Computed values

compound	symmetry	system	theory	magnetic moment of Cd [μB]
Ni	Fm-3m	solute Cd on the (100) surface, unreconstructed, with the step along [011], on the vicinal (9 -1 1) surface with terraces 11.0 Å wide, one Cd per 7.3 Å of step, with Cd in place of a top-layer Ni atom at the step's foot	r2SCAN+rVV10 on rescaled PBEsol geometries	0.0